Formula & Space group & System & Functional & Result \\
\hline
Mg2WN3 & C2/c & - & DFT (r2SCAN) & ⟨σ_abs⟩/V over the 400–700 nm band for a small sphere in H₂O 9.6 μm² per μm³ \\
Cu3TiTe4 & P-43m & wavelength: 633, thickness: 10 & DFT (PBEsol) & ⟨σ_abs⟩/V over the 400–700 nm band for a small sphere in H₂O 13.2 μm² per μm³; ⟨σ_abs⟩/V over the 700–1350 nm band for a small sphere in H₂O 3.07 μm² per μm³; imaginary part of the interband dielectric function averaged over 800–2500 nm 3.6 \\
Zn2Cu9Sr & I41/amd & wavelength: 633, thickness: 10 & DFT (PBEsol) & ⟨σ_abs⟩/V over the 400–700 nm band for a small sphere in H₂O 23.3 μm² per μm³; ⟨σ_abs⟩/V over the 700–1350 nm band for a small sphere in H₂O 1.8 μm² per μm³; imaginary part of the interband dielectric function averaged over 800–2500 nm 49.1 \\